Computed values

BP (space group P-6m2), neutral O interstitial, 36-atom cell; rev-vdW-DF2; maximum host-atom displacement: 0.214 Å
Zn$_{3}$S$_{2}$Se (space group P3m1, #156), Li$_\text{i}^{0}$ defect, 36 atoms/cell; DFT-PBEsol; maximum host-atom displacement: 0.184 Å
ordered Sn$_{0.25}$Si$_{0.75}$O$_{2}$ (space group Cmmm, #65), H$_\text{i}^{0}$ defect, 24 atoms/cell; DFT-r2SCAN; maximum host-atom displacement: 0.214 Å
FeB-type hafnium monosilicide (space group Pnma, #62), Si$_\text{i}^{0}$ defect, 32 atoms/cell; DFT-r2SCAN; maximum host-atom displacement: 0.315 Å
ordered Ta$_{0.5}$Nb$_{0.5}$Ga$_{3}$ (space group C2/m, #12), H$_\text{i}^{0}$ defect, 24 atoms/cell; DFT-PBE; maximum host-atom displacement: 0.133 Å
TaMoS$_{4}$ (space group P-6m2, #187), H$_\text{i}^{0}$ defect, 24 atoms/cell; rev-vdW-DF2; maximum host-atom displacement: 0.039 Å
Pt (space group Fm-3m), neutral H interstitial, 27-atom cell; DFT-PBEsol; maximum host-atom displacement: 0.035 Å
GaInNAs (space group R3m, #160), V$_\text{N}^{0}$ defect, -1% biaxial strain in the (0001) plane of the ordered structure, 28-atom supercell; DFT-PBE; maximum host-atom displacement: 0.572 Å
ScGaN2 (space group P3m1), neutral O interstitial, 36-atom cell; DFT-PBEsol; maximum host-atom displacement: 0.618 Å
Ge$_{2}$PbC$_{3}$ (space group P3m1, #156), Cu$_\text{i}^{0}$ defect, 24 atoms/cell; DFT-r2SCAN; maximum host-atom displacement: 0.375 Å
Ba$_{2}$F$_{2}$BrCl (space group P4mm, #99), Cu$_\text{i}^{0}$ defect, 24 atoms/cell; DFT-PBEsol; maximum host-atom displacement: 0.165 Å
Hf$_{3}$S$_{4}$Se$_{2}$ (space group P-3m1, #164), H$_\text{i}^{0}$ defect, 36 atoms/cell; PBE+D3(BJ); maximum host-atom displacement: 0.108 Å
WC-type NbN (space group P-6m2), neutral B interstitial, 36-atom cell; DFT-PBEsol; maximum host-atom displacement: 0.075 Å
GeSb2SeTe3 (space group R3m), neutral Sb interstitial, 28-atom cell; DFT-PBE; maximum host-atom displacement: 0.743 Å
Pd (space group Fm-3m), neutral O interstitial, 27-atom cell; DFT-PBE; maximum host-atom displacement: 0.220 Å
ordered Si$_{0.125}$Ge$_{0.875}$ (space group Cmm2, #35), Si$_\text{i}^{0}$ defect, (110)-oriented, in-plane biaxial strain of -1%, supercell size 32 atoms; DFT-PBEsol; maximum host-atom displacement: 2.371 Å
ordered W$_{0.75}$Mo$_{0.25}$O$_{3}$ (space group P4, #75), V$_\text{O}^{0}$ defect (site 3 of 6), 32 atoms/cell; DFT-PBEsol; maximum host-atom displacement: 0.532 Å
PtTl2 (space group I4/mcm), neutral H interstitial, 24-atom cell; DFT-r2SCAN; maximum host-atom displacement: 0.284 Å
CdPd$_{2}$La$_{2}$ (space group P4/mbm, #127), Pd$_\text{i}^{0}$ defect, 30 atoms/cell; DFT-PBEsol; maximum host-atom displacement: 0.567 Å
Ga$_{5}$N$_{2}$As$_{3}$ (space group Cm, #8), He$_\text{i}^{0}$ defect, 30 atoms/cell; DFT-r2SCAN; maximum host-atom displacement: 0.122 Å
Cs$_{2}$PtI$_{6}$ (cesium platinum iodide) (space group Fm-3m, #225), Pt$_\text{i}^{0}$ defect, 36 atoms/cell; DFT-PBEsol; maximum host-atom displacement: 0.242 Å
ZrHfSi$_{2}$O$_{8}$ (space group Pm, #6), V$_\text{O}^{0}$ defect (site 4 of 8), 24 atoms/cell; DFT-PBE; maximum host-atom displacement: 0.377 Å
SrWO$_{4}$ (strontium tungstate) (space group C2/c, #15), O$_\text{i}^{0}$ defect, 24 atoms/cell; DFT-r2SCAN; maximum host-atom displacement: 0.618 Å
Hf2Ga (space group I4/mcm), neutral Ga interstitial, 24-atom cell; DFT-PBE; maximum host-atom displacement: 0.595 Å
SrGa2H2 (space group P-3m1), neutral H interstitial, 30-atom cell; DFT-PBE; maximum host-atom displacement: 0.379 Å
NaLiTaNbO6 (space group R3), neutral O interstitial, 40-atom cell; DFT-PBE; maximum host-atom displacement: 0.607 Å
half-Heusler NiScSb, O$_\text{i}^{0}$ defect, 24 atoms/cell; DFT-PBEsol; maximum host-atom displacement: 0.455 Å
ZrTi3O8 (space group Cm), neutral Li interstitial, 36-atom cell; DFT-PBEsol; maximum host-atom displacement: 0.082 Å
InScY$_{2}$N$_{4}$ (space group I4/mmm, #139), Y$_\text{i}^{0}$ defect, 32 atoms/cell; DFT-PBE; maximum host-atom displacement: 0.862 Å
W$_{2}$MgCdO$_{8}$ (space group P2, #3), O$_\text{i}^{0}$ defect, 24 atoms/cell; DFT-PBE; maximum host-atom displacement: 0.513 Å
cubic scandium fluoride, H$_\text{i}^{0}$ defect, 32 atoms/cell; DFT-r2SCAN; maximum host-atom displacement: 0.008 Å
Al$_{4}$Ti (space group Immm, #71), H$_\text{i}^{0}$ defect, 35 atoms/cell; DFT-PBE; maximum host-atom displacement: 0.103 Å